Calculations on TlCl3 (space group No. 167) with r2SCAN+rVV10 yield a density of 5.02 g/cm³, an energy above competing phases of 42 meV/atom and a cohesive energy of 2.47 eV/atom. Measurements on TlCl3 (C2/m) find a cohesive energy of 2.23 eV per atom (heats of formation). Measurements on TlCl3 (monoclinic, C2/m) find a density of 4.7 g/cm³.
With r²SCAN, we obtain for IrOs (space group No. 51) a net moment of 0.00 μB per atom.
Calculations on TlNa14 (space group No. 136) with r²SCAN (remark: the magnetic order is undecided) yield a largest atomic moment of 0.07 μB, a magnetisation of 0.00 T and a size of the spin polarisation at Fermi level of 2 %.
With r2SCAN+rVV10, we obtain for NaCl-type SnAs (remark: with most of the surface rearranged) a mean surface energy of the equilibrium shape of 0.54 J/m², a share of the equilibrium shape on its main form of face of 68 %, a flatness of the equilibrium shape of 1, an elongation of the equilibrium shape of 1, a sphericity of the equilibrium shape of 0.92 and a formation energy of a 5 nm particle of 0.013 eV per atom.
With HSE, we obtain for BeAg2SiSe2S2 (space group No. 7) a calculated least direct gap of 3.08 eV.
Calculations on AgTmSe2 (space group No. 19) with derived from a search for surface states (r2SCAN) (remark: may differ on a face or cut of like energy; 4f levels left out) yield a share of the crystal's semilocal gap that the face keeps of 100 %.
With r²SCAN, we obtain for Pd5Ca (space group No. 191) a density of 8.85 g/cm³, an energy above competing phases of 8 meV/atom, a cohesive energy of 4.14 eV/atom and a states at Fermi level of 0.89 per eV per atom.
Calculations on Cs2Nd2Se3S (space group R-3m) with r2SCAN+rVV10 yield a volume of 33.4 Å³ per atom.
With r²SCAN, we obtain for AlFe2B2 (space group No. 127) an energy of formation of -0.30 eV per atom.
Calculations on GaS (space group No. 166) with r2SCAN+rVV10 yield a net moment of 0.00 μB per atom.
With r2SCAN+rVV10, we obtain for Sn3Ba5O (space group No. 140) a largest atomic moment of 0.17 μB, a magnetisation of 0.06 T, a size of the spin polarisation at Fermi level of 44 % and a lead of parallel spins over the best other order of 17 meV per magnetic atom.
Calculations on Zn2AsI (space group No. 33) with HSE yield a calculated least direct gap of 2.32 eV and a calculated band gap with spin-orbit coupling of 2.17 eV.